Calculated properties

| Compound | Symmetry | Functional | Remark | Result |
|---|---|---|---|---|
| CaGeTe2 | P4/mmm | vdW-DF-cx | doubtful: the differences between the cells may be largely numerical noise or rounding | elastic constant C44 9.64 GPa |
| YbMn₂Sn₂ | I4/mmm, no. 139 | MACE-MPA-0 (machine-learned potential) | not the ground state | elastic constant C44 25.42 GPa; ν_VRH 0.263 |
| CoAgCu₅ | R3m, no. 160 | SevenNet-0 (machine-learned potential) | - | elastic constant C44 32.89 GPa; ν_VRH 0.362; aggregate compressional wave velocity V_P 4.420 km s⁻¹; isotropic aggregate V_S 2.056 km s⁻¹; θ_D from elastic constants 295.4 K |
| NbTa₃Co₇Cu | P3m1, no. 156 | PET-OMat-S (machine-learned potential) | - | elastic constant C44 62.21 GPa; ν_VRH 0.315; aggregate compressional wave velocity V_P 5.165 km s⁻¹; isotropic aggregate V_S 2.684 km s⁻¹; θ_D from elastic constants 382.4 K |
| ordered Au₃In₀.₅Al₀.₅ | P4/mmm, no. 123 | MACE-MPA-0 (machine-learned potential) | - | elastic constant C44 5.59 GPa; ν_VRH 0.472; aggregate compressional wave velocity V_P 2.833 km s⁻¹; isotropic aggregate V_S 0.653 km s⁻¹; θ_D from elastic constants 84.64 K |
| IrNi₄Ag | P3m1, no. 156 | MACE-MPA-0 (machine-learned potential) | - | elastic constant C44 53.46 GPa; ν_VRH 0.333; aggregate compressional wave velocity V_P 5.051 km s⁻¹; isotropic aggregate V_S 2.530 km s⁻¹; θ_D from elastic constants 360.8 K |
| TiCo₂Al₅ | I4/mmm, no. 139 | MACE-MPA-0 (machine-learned potential) | - | elastic constant C44 96.35 GPa; ν_VRH 0.224; aggregate compressional wave velocity V_P 7.259 km s⁻¹; isotropic aggregate V_S 4.330 km s⁻¹; θ_D from elastic constants 595.3 K |
| IrPb₂ | Fm-3m, no. 225 | r²SCAN | - | elastic constant C44 21.62 GPa; ν_VRH 0.371; aggregate compressional wave velocity V_P 3.112 km s⁻¹; isotropic aggregate V_S 1.411 km s⁻¹; θ_D from elastic constants 163.3 K |